Simulation summary

- La2Pt4AlSi3 (space group C222), neutral Al interstitial, 30-atom cell: HISS density of states within about 0.4 eV of the Fermi energy 0.323 states/eV per atom
- Ti6CoS2 (space group P31m), neutral Ti vacancy (11-fold site), 27-atom cell: DFT-LDA density of states within about 0.4 eV of the Fermi energy 0.894 states/eV per atom
- MgYCu4 (space group F-43m, no. 216): r2SCAN+SOC density of states within about 0.4 eV of the Fermi energy 0.429 states/eV per atom
- Ta3V7Ge6 (space group P-62m), neutral V vacancy (8-fold site), 32-atom cell: rMS-RPBEl density of states within about 0.4 eV of the Fermi energy 0.690 states/eV per atom
- SrRuFeGe2 (space group I-4m2, no. 119): HSE06 hybrid DFT density of states within about 0.4 eV of the Fermi energy 0.285 states/eV per atom, spin polarization P close to the Fermi level 18.64 %, largest local spin magnetic moment μ_spin 3.060 μB
- Ti3VSi8 (space group C2, no. 5), point defect Ga_Si (site 5 of 6), 1 out of 24: HSE06 hybrid DFT density of states within about 0.4 eV of the Fermi energy 0.226 states/eV per atom
- HfCu4Al (space group F-43m): SCAN density of states within about 0.4 eV of the Fermi energy 0.404 states/eV per atom
- HfSb3 (space group Cmcm): HISS density of states within about 0.4 eV of the Fermi energy 0.310 states/eV per atom
- IrPdCuGa (space group F-43m, no. 216), neutral point defect Cu_Ga, supercell of 32 atoms: r2SCAN+D3(BJ) density of states within about 0.4 eV of the Fermi energy 0.508 states/eV per atom
- Sc2AuGa3 (space group P3m1): DFT (PBEsol) density of states within about 0.4 eV of the Fermi energy 0.346 states/eV per atom
- Sr2Rh3Sn (space group R-3m, no. 166), point defect Ba_Sr, 1 out of 8: r2SCAN meta-GGA density of states within about 0.4 eV of the Fermi energy 0.559 states/eV per atom
- Zr4ZnGa (space group I422), neutral Zn interstitial, 24-atom cell: HSE06 hybrid DFT density of states within about 0.4 eV of the Fermi energy 0.662 states/eV per atom
- ω-tungsten diboride, point defect Ga_B (site 1 of 3), x_Ga = 3.12%: rev-vdW-DF2 density of states within about 0.4 eV of the Fermi energy 0.281 states/eV per atom
- Ba2Ag3Al4Sn (space group C222, no. 21), point defect Ge_Al (site 3 of 3), 1 out of 12: HSE06 hybrid DFT density of states within about 0.4 eV of the Fermi energy 0.401 states/eV per atom
- TaNbW2 (space group P4/mmm, no. 123), point defect Ti_Nb, 1 out of 8: HSE06 hybrid DFT density of states within about 0.4 eV of the Fermi energy 0.710 states/eV per atom
- Ba3AlO5 (space group I4/mcm), Rb substituting for Ba (10-fold site), 1 in 24: DFT (PBEsol) density of states within about 0.4 eV of the Fermi energy 0.868 states/eV per atom